the reaction Al(Me-amd)Cl* → Al(Me-amd)* + Cl* on Al/Ir-terminated IrAl(110), Me-amd: N,N'-dimethylacetamidinate by RPBE//rev-vdW-DF2 → E_TS − E_IS, with the adsorbed reactant as initial state 0.10 eV
decomposition of chemisorbed or physisorbed C2H6 to surface-bound C2H5 and H on Al/Rh-terminated RhAl(110) by optB88-vdW//rev-vdW-DF2 (remark: the same calculation in rev-vdW-DF2 missed its lab check) → E_TS − E_IS, with the adsorbed reactant as initial state 0.91 eV, TS energy vs. gas-phase reactant 0.62 eV
BH3* → BH2* + H* on Mo(110) precovered with 7.1 F/nm², 1.12 nm² cell by optB88-vdW//rev-vdW-DF2 (remark: the same calculation in rev-vdW-DF2 missed its lab check on clean surfaces' barriers; the layer rearranges into a higher form than its reference, and a lower one may exist) → E_TS − E_IS, with the adsorbed reactant as initial state 0.34 eV, reverse activation barrier from the separately adsorbed products 0.37 eV, change in apparent activation energy relative to the clean surface, both measured from the gas phase 0.59 eV
CHCCHC_ad → 2 CHC_ad on Ru(10-15) by rev-vdW-DF2 (remark: this method missed its lab check) → E_TS − E_IS, with the adsorbed reactant as initial state 0.98 eV
CH3C(CH2)CH3* → CH3C(CH)CH3* + H* on Rh(111) by RPBE//rev-vdW-DF2 → E_TS − E_IS, with the adsorbed reactant as initial state 0.45 eV, TS energy vs. gas-phase reactant 0.48 eV
reaction cyclo[CH(Si)CHCHCHCH]* → (Cp)* + Si* on Ni-terminated δ-Ni2Si(100) (axes b < a < c) by RPBE//rev-vdW-DF2 → E_TS − E_IS, with the adsorbed reactant as initial state 0.62 eV
Al(C2H5)2F_ad → Al(C2H5)2_ad + F_ad on Al-terminated γ-TiAl (110) by rev-vdW-DF2 (remark: this method missed its lab check; a reactant or product has no intact minimum) → E_TS − E_IS, with the adsorbed reactant as initial state 0.50 eV, TS energy vs. gas-phase reactant -1.09 eV
CCC(a) → C2(a) + C(a) on a tetragonal MoSi2(112) slab terminated by Si by rev-vdW-DF2 (remark: this method missed its lab check; the surface itself rearranges) → E_TS − E_IS, with the adsorbed reactant as initial state 1.75 eV
CH2NH* → CH2N* + H* on Ir(111) by rev-vdW-DF2 (remark: this method missed its lab check) → E_TS − E_IS, with the adsorbed reactant as initial state 1.26 eV, TS energy vs. gas-phase reactant -0.65 eV
elementary step Co(CO)2(NO)* → Co(CO)2* + NO* on CoSi2(110) with mixed Co/Si termination by r²SCAN+rVV10//rev-vdW-DF2 (remark: the same calculation in rev-vdW-DF2 missed its lab check) → E_TS − E_IS, with the adsorbed reactant as initial state 0.61 eV
the reaction CH2CH* → CH2C* + H* on Ni/Si-terminated NiSi(111) by rev-vdW-DF2 (remark: this method missed its lab check) → E_TS − E_IS, with the adsorbed reactant as initial state 2.00 eV
decomposition of chemisorbed or physisorbed CH2CCHCCH to surface-bound CHCCHCCH and H on Al/Co-terminated CoAl(110) by r²SCAN+rVV10//rev-vdW-DF2 (remark: the same calculation in rev-vdW-DF2 missed its lab check; the slab's lower magnetic state isn't used) → E_TS − E_IS, with the adsorbed reactant as initial state 0.40 eV, TS energy vs. gas-phase reactant -4.65 eV